DFT results

Formula; Case; Functional; Remark; Result
clean (111) surface of copper; "reaction HfCl4 → HfCl3* + Cl* at a full inhibitor layer of pinacolborane (bound by HBpin → BC6H12O2* + ½ H2; 2.7 per nm²), less one molecule per cell,, surface cell area 1.48 nm²"; r2SCAN+rVV10; "an unconfirmed saddle; the inhibitors move aside, over an unknown barrier"; "Bader charge on the reacting Cu atom in the transition state 0.05 e; Bader charge on the reacting Hf atom in the transition state 2.17 e; Bader charge on the reacting Cl atom in the transition state -0.60 e"
clean (0001) surface of cobalt; reaction Ru(acac)2(CO)2 → Ru(acac)(CO)2* + acac* (Ru(acac)2(CO)2 = bis(acetylacetonato)dicarbonylruthenium), surface cell area 1.47 nm²; optB88-vdW//r2SCAN+rVV10; not checked against measurements; ΔE, separated reactants → adsorbed products, annealed surface -2.51 eV
HfO2(-111) (monoclinic, hydroxylated, terminal OH 2.3/nm², bridging OH 2.3/nm²); "reaction O-H* + MoO2Cl2 → O-MoO2Cl* + HCl at a full inhibitor layer of (dimethylamino)trimethylsilane (bound by SiMe3(NMe2) + H* → SiC3H9* + C2H7N; 3.1 per nm²), supercell area 1.31 nm², p_gas = 10 Pa"; transition-state theory on r2SCAN+rVV10; "not checked against measurements; from a constrained structure, not a true saddle; the products lie above the transition state; with estimated vibrations"; "log10(A / s⁻¹) for the reaction from the adsorbed state at 400 °C 12.4; base-10 logarithm of the unimolecular rate constant from the adsorbed state in s⁻¹ at 400 °C 3.7"
clean (110) surface of tungsten; "reaction [C6H5N]H* + Y(MeCp)3 → [C6H5N]Y(MeCp)2* + MeCpH (Y(MeCp)3 = tris(methylcyclopentadienyl)yttrium) at a full inhibitor layer of aniline (bound by aniline → C6H6N* + ½ H2; 2.7 per nm²), surface cell area 1.48 nm²"; r2SCAN+rVV10; -; "Bader charge on the reacting N atom in the transition state -1.22 e; Bader charge on the reacting H atom in the transition state 0.22 e; Bader charge on the reacting Y atom in the transition state 1.94 e; Bader charge on the reacting C atom in the transition state -0.21 e"
clean (110) surface of molybdenum; "reaction Hf(MeCp)2Me2 → HfC12H13* + H* + CH3* + CH3* (in which further bonds part too; Hf(MeCp)2Me2 = dimethylbis(methylcyclopentadienyl)hafnium), supercell area 1.12 nm², p_gas = 10 Pa"; transition-state theory on r2SCAN+rVV10; "this method missed its lab check on sticking probabilities; a higher saddle may lie on the way; crowded by its periodic images; other bonds change too; the adsorbed molecule has a nearly broken bond"; "log10 of the net rate per site in s⁻¹ at 150 °C, for this reaction in the absence of competing ones 4.1; log10 of the net rate per site in s⁻¹ at 250 °C, for this reaction in the absence of competing ones 4.1; log10 of the net rate per site in s⁻¹ at 350 °C, for this reaction in the absence of competing ones 4.0; log10 of the net rate per site in s⁻¹ at 450 °C, for this reaction in the absence of competing ones 4.0"
a-SiO2 with an OH site density of 4.1 sites/nm²; "reaction RuCpEt(CO)2 → Ru(C5H5)Et(CO)* + CO (RuCpEt(CO)2 = dicarbonyl(cyclopentadienyl)(ethyl)ruthenium) at a full inhibitor layer of acetic acid (bound by AcOH + OH* → C2H3O2* + H2O; 3.4 per nm²), supercell area 1.45 nm², p_gas = 10 Pa"; transition-state theory on HSE06-D3(BJ)//r2SCAN+rVV10; "not checked against measurements; an unconfirmed saddle; one patch of a glass that a learned potential made; the separated products may be too high; the slab has a lower form; with estimated vibrations"; "log10 of the net rate per site in s⁻¹ at 150 °C, for this reaction in the absence of competing ones -20.2; log10 of the net rate per site in s⁻¹ at 250 °C, for this reaction in the absence of competing ones -16.5; log10 of the net rate per site in s⁻¹ at 350 °C, for this reaction in the absence of competing ones -14.0"
clean (0001) surface of ruthenium; "reaction HfCp(NMe2)3 → C11H22HfN3* + H* (by C-H scission; HfCp(NMe2)3 = (cyclopentadienyl)tris(dimethylamido)hafnium) at a full inhibitor layer of benzenethiol (bound by PhSH → C6H5S* + ½ H2; 1.9 per nm²), surface cell area 1.57 nm²"; r2SCAN+rVV10; the inhibitors move aside, over an unknown barrier; "Bader charge on the reacting C atom in the transition state -0.27 e; Bader charge on the reacting H atom in the transition state -0.01 e"
CoSi2(111) (bare, Si-Co-Si termination); reaction MoF6 → MoF5* + F*, supercell area 1.10 nm², p_gas = 10 Pa; transition-state theory on r2SCAN+rVV10; "this method missed its lab check on sticking probabilities; a higher saddle may lie on the way; a lower path may exist; a structure isn't fully relaxed; includes a rearrangement of the surface; other bonds change too; the adsorbed molecule has a nearly broken bond; the product can fall back, so it assumes a further step that takes 1 s; the saddle covers only part of the step; the saddle may be that of another motion"; "log10 of the net rate per site in s⁻¹ at 150 °C, for this reaction in the absence of competing ones 3.3; log10 of the net rate per site in s⁻¹ at 250 °C, for this reaction in the absence of competing ones 2.6; log10 of the net rate per site in s⁻¹ at 350 °C, for this reaction in the absence of competing ones 2.1; log10 of the net rate per site in s⁻¹ at 450 °C, for this reaction in the absence of competing ones 1.7"
pristine (100) surface of TiN; "bis(ethylcyclopentadienyl)ruthenium adsorbed on a full inhibitor layer of 1,3-diisopropylimidazol-2-ylidene (bound by IiPr → C9H15N2* + ½ H2; 1.7 per nm²), surface cell area 1.78 nm²"; r2SCAN+rVV10; not checked against measurements; molecular adsorption energy, E(surface + molecule) − E(surface) − E(molecule) -0.93 eV
a-Al2O3 with an OH site density of 7.2 sites/nm²; "reaction O-H* + MoCl5 → O-MoCl4* + HCl at a full inhibitor layer of phenylphosphonic acid (bound by PhPO3H2 + OH* → PC6H6O3* + H2O; 3.6 per nm²), less one molecule per cell,, surface cell area 1.11 nm²"; HSE06-D3(BJ)//r2SCAN+rVV10; "not checked against measurements; one patch of a glass that a learned potential made; the slab has a lower form"; "apparent activation energy relative to the separated reactants 0.10 eV; reaction barrier from the adsorbed state 1.35 eV; TS energy on the inhibited surface relative to that on the uninhibited surface, each at its best site 1.54 eV; ΔE_rxn (separated reactants → adsorbed products) -0.21 eV; E(separated products) − E(separated reactants) -0.80 eV"
amorphous WO3, OH coverage 4.1 nm⁻² (native WOx model); "HfCl4 adsorbed on a full inhibitor layer of trimethoxy(propyl)silane (bound by Si(nPr)(OMe)3 + H* → SiC5H13O2* + CH4O; 2.0 per nm²), less one molecule per cell,, supercell area 1.46 nm², p_gas = 10 Pa"; transition-state theory on optB88-vdW//r2SCAN+rVV10; "not checked against measurements; one patch of a glass that a learned potential made; with estimated vibrations"; log10(equilibrium coverage) of the molecularly adsorbed species at 250 °C, as a fraction of sites and with reactions neglected 0.0
Si(100)-(2×1), with one H on each dimer atom, carrying the product of MoOF4 → MoOF4* (with new covalent bonds, with further changes of bonds); reaction MoF4(μ-O)* + H2 → MoHF3(μ-O)* + HF, surface cell area 1.18 nm²; optB88-vdW//r2SCAN+rVV10; "not checked against measurements; other bonds change too; the precursor's own reaction is doubtful"; "ΔE_rxn (separated reactants → adsorbed products) 0.42 eV; E(separated products) − E(separated reactants) 0.74 eV; energy of desorption of the volatile product 0.31 eV"
hydroxylated monoclinic ZrO2(-111), with 4.5 bridging OH per nm², carrying the product of O-H* + Mo(NtBu)2(NMe2)2 → O-Mo(NtBu)2(NMe2)* + HNMe2; reaction Mo(NtBu)2(NMe2)* + H2 → MoH(NtBu)(NHtBu)(NMe2)*, supercell area 1.33 nm², p_gas = 10 Pa; transition-state theory on HSE06-D3(BJ)//r2SCAN+rVV10; "not checked against measurements; with estimated vibrations"; base-10 logarithm of the unimolecular rate constant from the adsorbed state in s⁻¹ at 250 °C -5.8
a-MoO3 surface (4.1 OH nm⁻²) representing the native oxide of molybdenum; "reaction O-[C4H12NSi]* + HfCl4 → O-HfCl3* + [C4H12NSi]Cl at a full inhibitor layer of bis(dimethylamino)dimethylsilane (bound by SiMe2(NMe2)2 + H* → SiC4H12N* + C2H7N; 2.0 per nm²), surface cell area 1.46 nm²"; r2SCAN+rVV10; "not checked against measurements; one patch of a glass that a learned potential made"; "ΔE_rxn (separated reactants → adsorbed products) -0.64 eV; E(separated products) − E(separated reactants) 0.34 eV"
disordered RuO2 layer on Ru(0001), with 3.8 OH per nm² (a model of ruthenium's native oxide), carrying the product of O-H* + MoOF4 → O-MoOF3* + HF; H2 adsorbed, supercell area 1.57 nm², p_gas = 10 Pa; transition-state theory on rev-vdW-DF2//r2SCAN+rVV10; "not checked against measurements; its electronic state is in doubt; one patch of a glass that a learned potential made"; log10(equilibrium coverage) of the molecularly adsorbed species at 250 °C, as a fraction of sites and with reactions neglected -7.5